Formula & Symmetry & Method & Imaginary dielectric function ε$_{2}$ (interband only) at 3 eV & Imaginary dielectric function ε$_{2}$ (interband only) at 5 eV \\
\hline
SmRh$_{2}$Ge$_{2}$ & I4/mmm, No. 139 & r²SCAN & 11 & 9.2 \\